Computed values

PBE0-D3(BJ)//ωB97X-D3(BJ) gives the gas-phase dissociative electron attachment e⁻ + MoMeF3 → MoMeF2⁻ + F (remark: not checked against measurements) a reaction threshold energy from thermochemistry at 0 K of 3.96 eV. r2SCAN-D4//ωB97X-D3(BJ) gives the gas-phase electron-impact dissociative ionization e + WCl4 → WCl3⁺ + Cl + 2e (remark: not checked against measurements; a ground state's spin is unsure) a reaction threshold energy from thermochemistry at 0 K of 12.09 eV.